PtTeSe4, neutral Se vacancy (next to 1 Pt and 2 Te) in a sheet, 36-atom cell / HSEsol / ionization potential (IP): 5.62 eV